the reaction Ti(N(CH3)2)2Cl2* + H* → Ti(N(CH3)2)2Cl* + HCl* on Si-terminated C54-TiSi2(111) precovered with 13.9 H per nm² (slab cell with a surface area of 1.36 nm²) was studied in r2SCAN+rVV10//rev-vdW-DF2 (remark: the same calculation in rev-vdW-DF2 missed its lab check on clean surfaces' barriers; the barrier may be too high, as the path starts above the reactants' lowest state; the surface itself rearranges; the layer rearranges into a higher form than its reference, and a lower one may exist; may include a further rebuilding of the surface; it binds differently on the clean surface), where its transition-state destabilization relative to the clean surface, both energies referenced to the gas (positive = less stable) equals 1.59 eV.
the reaction CHCCCC* → CHCCC* + C* on Al/Ru-terminated RuAl(110) was studied in r2SCAN+rVV10//rev-vdW-DF2 (remark: not checked against measurements; the slab's lower magnetic state isn't used), where its energy of reaction with all species adsorbed separately equals -0.52 eV.
A C atom (bonded to H and 2 C, and to W of the surface) of intact adsorbed ZrCp(NMe2)3 on clean W(110) (surface concentration Γ = 0.88 nm⁻²) was studied in r2SCAN+rVV10 (remark: partly dissociated, with a bond stretched by over 18%), where its bond length d(C-H) equals 1.08 Å, its shortest C–C bond length equals 1.47 Å, its upper end of the C–C bond-length range equals 1.49 Å, its C–W bond length to the surface equals 2.13 Å and its perpendicular height above the outermost heavy atom of the adsorbate-free substrate equals 2.1 Å.
An O atom (bonded to 3 Ga; 2.72 Å from the defect) at an O vacancy holding one H (charge -1; as H on metal; the missing O was bonded to 3 Ga; nearest metals Ga at 1.5 Å, Ga at 1.5 Å, Ga at 1.8 Å, Ga at 3.3 Å and Ga at 3.5 Å) in amorphous Ga-Zn oxide (Ga:Zn = 5:1) was studied in HSE06 on r2SCAN geometries (remark: such values missed their lab check; a learned potential made the glass; metals trap two of the electrons), where its ¹⁷O quadrupole coupling C_Q (eQV_zz/h) equals 5.72 MHz.
Within HSE06 on r2SCAN geometries, an O atom (bonded to 2 Ga and 1 Zn; 3.57 Å from the defect) at an O vacancy holding one H (charge -1; as H on metal; the missing O was bonded to 2 Ga and 1 Zn; nearest metals Ga at 1.4 Å, Zn at 1.8 Å, Ga at 2.2 Å, Ga at 3.1 Å and Ga at 3.2 Å) in amorphous GaZnO_x (Ga/Zn = 2/1) (remark: such values missed their lab check; a learned potential made the glass; metals trap two of the electrons; the sign means little, as η is near 1) is found to have a ¹⁷O quadrupole coupling C_Q (eQV_zz/h) of -4.32 MHz.
Within DFT-r2SCAN, a Ga atom (bonded to 4 O; 3.87 Å from the defect) (the higher in coupling of 2 such) at an O vacancy (charge +2; the missing O was bonded to 3 Ga; nearest metals Ga at 1.8 Å, Ga at 1.9 Å, Ga at 3.3 Å, Ga at 3.5 Å and Ga at 3.6 Å) in amorphous InGaO_x (In/Ga = 1/5) (remark: such values missed their lab check; a learned potential made the glass; includes a lasting rearrangement of the glass) is found to have a gallium-71 quadrupolar coupling C_Q of -9.0 MHz and an asymmetry ηQ of the quadrupole coupling tensor of 0.83.
Within r2SCAN+rVV10, a bilayer of WSiGeN4 (N-Ge-N-W-N-Si-N from the bottom) on MoSi2N4 in AbBcBbA CbBaBbC stacking (sites lettered from the bottom, anions in capitals, strained to a common lattice) (remark: not checked against measurements) is found to have a ΔE relative to AbBcBbA BaAcAaB stacking of 39.09 meV per unit cell, a vdW gap d_vdW (atomic plane to atomic plane) of 3.031 Å, an electrostatic potential step Δφ across the slab (vacuum above minus below) of 536.8 mV, an interlayer shear mode (SM) frequency for rigid layers of 10.2 cm⁻¹, an out-of-plane rigid-layer mode frequency of 28.9 cm⁻¹ and a net number of electrons transferred per unit area from the lower layer to the upper layer of 0.54 ×10¹² cm⁻².
Within PBE0-D3(BJ)//ωB97X-D3(BJ), the gas-phase dissociative ionization e⁻ + Zr(NMe2)3(SMe) → Zr(NMe2)2(SMe)⁺ + NMe2 + 2 e⁻ (remark: not checked against measurements) is found to have a thermodynamic threshold energy at 0 K of 9.22 eV.
atomic N adsorbed on InP(100)-(2×2), ending in P dimers with one H each (coverage 0.72 per nm², reacted: NH (with H from the surface, on In and P)) was studied in rev-vdW-DF2//r2SCAN+rVV10 (remark: not checked against measurements; other products may be lower), where its adsorption energy with surface reaction, referenced to the gas-phase molecule (exothermic negative) equals -4.46 eV.
Within HISS, a Si dangling bond (backed by two Si and one O) with added NH2 near the interface of HfO2 on Si(001) (0.6 Å into the Si from interface 2, the lower (001) face of Si against HfO2) (remark: one site in one model; the site was built around H, so may be tight; a lower structure may be missing; the passivant also bonds to other atoms; its depth differs with its charge; not checked against measurements) is found to have a NH2-radical binding energy (bound if >0), q = 0 before and after binding of 4.31 eV, a binding energy relative to the gas-phase NH2 radical (positive when bound), Fermi energy at the VBM of Si of 3.85 eV, an energy to remove the bound NH2 as a free radical, with EF at mid-gap of Si of 4.31 eV and an Eb (>0 bound, free NH2 radical reference) with EF at the CBM of Si of 4.24 eV.
the reaction H2O2* → 2 OH* on Ir(111) precovered with 1.9 (MeCp) per nm² (slab cell with a surface area of 1.61 nm²) was studied in harmonic transition-state theory on RPBE//rev-vdW-DF2 (remark: any barrier to entering the layer is left out; no saddle was found on the path), where its base-10 logarithm of the reaction probability per incident gas molecule at 300 °C, if not blocked by the layer equals -3.2.
An O atom (bonded to 3 Zr at 1.96 to 2.18 Å; 3.3 Å from the defect's centre; 1.6 Å into the amorphous ZrO2 from the interface) at an O vacancy (charge +2; 2.8 Å into the amorphous ZrO2 from the interface) in a stack of ZrO2 on SiO2 (both amorphous) was studied in r2SCAN ΔSCF on HSE06 geometries (remark: atoms' shifts narrowly missed their lab check; one small model of the interface; includes a wider rearrangement of the stack; atoms move off their sites), where its O 1s chemical shift relative to the same atom in the absence of the defect equals 0.96 eV.
Within PBEsol on HSE06 geometries, a defect pair of the carbon self-interstitial and scandium at the silicon position in 4H-silicon carbide (4H polytype, charge -2, spin 1/2, on the quasi-cubic site of Si, about Cs symmetry, nucleus: Si with 5 C at 1.86 to 1.94 Å, 1.86 Å from the atom with the most spin) is found to have a spin density integrated over the atom's Voronoi cell of 0.020 electrons.
tungsten carbide (WC) [P-6m2] (WC prototype, fully relaxed shear in the (0001)[2-1-10] slip system) was studied in DFT-r2SCAN (remark: not checked against measurements; in r2SCAN an instability sets in before the peak), where its critical engineering shear strain at the stress peak equals 24.5 %.
Within r2SCAN+rVV10, the ligand transfer F* + TiCl4 → Cl* + TiFCl3, which hands Cl to the added Zn atom (originally bonded to 5 F) on (110) ZnF2 with one additional ZnF2 unit (1.65 nm² slab cell) (remark: not checked against measurements) is found to have an adsorption energy of the unreacted molecule (negative = exothermic) of -1.76 eV, a ΔE_rxn (separated reactants → adsorbed products, before desorption) of -1.27 eV and a reaction energy from the separated reactants to the separated products, in the surface's lowest form found of -0.62 eV.
a lone Sb ad-atom on Co(0001) was studied in transition-state theory on RPBE (remark: the same calculation in r2SCAN+rVV10 missed its lab check on barriers; the prefactor is assumed, and may be tenfold off; only a scale, as the barrier is under 3 kT), where its site-to-site jump frequency per path along the easiest direction at 25 °C equals 1.2e+12 s⁻¹, its site-to-site jump frequency per path along the easiest direction at 100 °C equals 2.1e+12 s⁻¹, its site-to-site jump frequency per path along the easiest direction at 250 °C equals 4.3e+12 s⁻¹ and its site-to-site jump frequency per path along the easiest direction at 400 °C equals 6.8e+12 s⁻¹.
NH3* → NH2* + H* on Rh(211) precovered with 5.6 Cl/nm² (slab cell with a surface area of 1.07 nm²) was studied in rev-vdW-DF2 (remark: this method missed its lab check on clean surfaces' barriers; the barrier may be too high, as the path starts above the reactants' lowest state; the layer rearranges into a higher form than its reference, and a lower one may exist; any barrier to entering the layer is left out), where its TS energy vs. gas-phase reactant equals 0.23 eV.
Within LC-ωPBE-D3(BJ)/SMD//B3LYP-D4, aqueous Ge–H oxidation of GeH3-H with H2SO5 as the oxidant (3 more explicit waters, c(etchant) = 1 mol/L, etchant preassembled, oxidation in one step) (remark: this method missed its lab check) is found to have a Gibbs free energy of the reactant complex relative to the separated reactants at 25 °C of 27.1 kJ/mol, a TS free energy vs. isolated reactants (Ge-O and H-O made, Ge-H and O-O broken, with H transfer) at 25 °C of 147.0 kJ/mol and a ΔGPC relative to isolated reactants (T = 25 °C) of -374.9 kJ/mol.
Within RPBE//r2SCAN+rVV10, the reaction Cu* + 2 Cl* + CNCH3(g) → Cu vacancy + CuCl2(CNCH3)(g) at a top Cu atom (originally bonded to 4 Cl) on CuCl2(001) (1.67 nm² slab cell) (remark: not checked against measurements; a lower magnetic state may exist; its electronic state is in doubt) is found to have a net reaction energy per atom removed of 0.24 eV.
A defect pair of magnesium at the aluminum position and magnesium at the aluminum position in alpha-aluminum oxide (charge -1, spin 1/2, about C1 symmetry, nucleus: Mg with 6 O at 1.91 to 2.29 Å, part of the defect, 2.29 Å from the atom with the most spin) was studied in DFT-HSE06 (remark: the isotropic part lacks core polarization), where its ²⁵Mg isotropic hyperfine coupling constant equals 2.38 MHz and its anisotropic ²⁵Mg hyperfine coupling constant b (A∥ = a + 2b) equals -0.45 MHz.
Within DFT-HSE06, silicon at the sulfur position in ordered GeSe0.25S0.75 [P-1] (ordered alloy, Wyckoff site 2i with 3 Ge neighbors at an average distance of 2.44 Å, chemical potentials of the pure elements) (remark: not checked against measurements) is found to have an E_f(q = -2, EF = E_VBM) of 4.01 eV.
Within optB86b-vdW on r2SCAN geometries, a neutral aluminum vacancy defect in AlIr [Pm-3m] (remark: not checked against measurements) is found to have a defect formation energy with the Al chemical potential set to bulk Al of 1.32 eV.
an MFM capacitor at V = 0 (film: Pca21 ZrO2 (111), both electrodes: Ru (0001)) (6 cation planes thick, hcp Ru strained to fit the film, abrupt single-domain model, polarization counted from cubic fluorite, with 1/2 H added for each outermost cation at its top interface) was studied in RPBE on r2SCAN+rVV10 geometries (remark: not checked against measurements), where its difference in average electron barrier height of the two interfaces (polarization up minus down) equals -0.10 eV and its energy difference between the two polarisation directions (upward minus downward) equals -0.16 J m-2.
Within DFT-r2SCAN, an In atom (bonded to 5 O; to 6 O without the defect; 3.77 Å from the defect) at an O vacancy holding one H (charge +1; as H on metal; the missing O was bonded to 4 In; nearest metals In at 1.9 Å, In at 2.3 Å, In at 2.6 Å, In at 2.8 Å and In at 3.3 Å) in amorphous InGaO_x (In/Ga = 3/1) (remark: not checked against measurements; a learned potential made the glass; without the cell's charged background, about 0.2 eV higher per unit of positive charge; with the core hole its sign may differ) is found to have an initial-state In 1s core-level shift (CLS) from the mean In binding energy in the defect-free film of -0.10 eV and a defect-induced initial-state shift in the In 1s binding energy of the same atom of -0.02 eV.
decomposition of Mo(C6H6)2* to Mo(C6H6)* + C6H6* on t-MoSi2(112) with Si termination and a precoverage of 3.6 N(CH3)2/nm² (slab cell with a surface area of 1.65 nm²) was studied in r2SCAN+rVV10//rev-vdW-DF2 (remark: the same calculation in rev-vdW-DF2 missed its lab check on clean surfaces' barriers; the barrier may be too high, as the path starts above the reactants' lowest state; only an estimate, as no saddle converged), where its activation energy from the adsorbed reactant equals 2.10 eV and its TS energy vs. gas-phase reactant equals 1.26 eV.
Within rev-vdW-DF2, the reaction SiH2I2* → SiHI2* + H* on Si-terminated CoSi2(111) precovered with 3.6 CO per nm² (1.12 nm² cell) (remark: not checked against measurements) is found to have an energy of reaction with all species adsorbed separately of -0.62 eV.
the oxygen vacancy near the interface between amorphous Al2O3 and ZnO(11-20) (3.8 Å into the ZnO from interface 1, total charge 0, reaction: the O vacancy + H2 → 2 H on its cations) was studied in RPBE (remark: one path at one site in one model; not checked against measurements), where its ΔE‡ (forward) equals 0.36 eV, its reverse barrier equals 1.33 eV and its reaction energy (negative = exothermic) equals -0.97 eV.
CuBe [Pm-3m] (in tension along [111], other stresses relaxed) was studied in DFT-r2SCAN (remark: past the first instability in r2SCAN), where its volume change at 12.5% tensile strain equals 7.9 %, its volume change at 15% tensile strain equals 9.3 %, its volume change at 17.5% tensile strain equals 10.4 %, its volume change at 20% tensile strain equals 11.7 %, its volume change at 22.5% tensile strain equals 12.8 % and its volume change at 25% tensile strain equals 13.9 %.
Within rev-vdW-DF2//r2SCAN+rVV10, the reaction Zr* + 4 F* + 4 HBr(g) → Zr vacancy + ZrBr4(g) + 4 HF(g) at a top Zr atom (originally bonded to 6 F; already out on the surface, 6.4 Å from its lattice site) on fluorinated m-ZrO2(-111) with 18.0 F/nm² (rebuilt surface, 1.33 nm² simulation cell) (remark: r2SCAN+rVV10 missed its lab check on which materials etch; the surface has many rebuilt forms, and lower ones may exist; the surface is metastable, as it has a lower form) is found to have a net reaction energy per atom removed of 2.86 eV.
Within r2SCAN+rVV10, an O atom (in a molecule with no bond to the surface; bonded to H and S; donating an H bond to O) of intact adsorbed MeSO3H on Si(100)-2×1 surface saturated with H–Si–Si–OH dimers, all oriented the same way within a row (surface concentration Γ = 0.85 nm⁻²) (remark: the surface is metastable, as it has a lower form; at best metastable, as a reacted form is lower) is found to have a bond length d(O-H) of 1.05 Å, a bond length d(O-S) of 1.54 Å, a H···O distance of the donated hydrogen bond of 1.45 Å and a perpendicular height above the outermost heavy atom of the adsorbate-free substrate of 2.1 Å.
Within r2SCAN+rVV10, polar orthorhombic (Pca21) HfO2 with Al on 6.25% of the cation sites and Ta on 6.25% of the cation sites ((001) film at -2% biaxial strain, one quasi-random Hf28Al2Ta2O64 cell, uniform polarization reversal through the tetragonal structure) (remark: not checked against measurements) is found to have a transition-state energy for polarization switching, relative to the initial polar state of 75.8 meV per formula unit, a ΔE(reversed − initial), same dopant site occupancy of 1.6 meV per formula unit and a half the switched polarization along c of 56.8 μC cm⁻².
Within r2SCAN+rVV10, the band of the O-H stretch of hydrogen-bonded OH bonded to Si (one mode per cell) at the reacting site after the step Zn-O-H* + Hf(NMe2)4 → Zn-O-Hf(NMe2)3* + HNMe2 (earlier: ZnMe2 binds at O-H and loses Me as CH4, then H2O replaces the grafted group's Me with OH, releasing CH4) on SiO2(101) (α-cristobalite, 4.9 single silanols/nm²) (1.6 nm² per periodic cell) (remark: the product may have lower forms) is found to have a mean bond length ⟨r⟩ of the stretching bonds of 1.011 Å, a Cartesian interatomic force constant along the bond of 28.9 eV/Å² and a H-bond contact distance between H and O of 1.56 Å.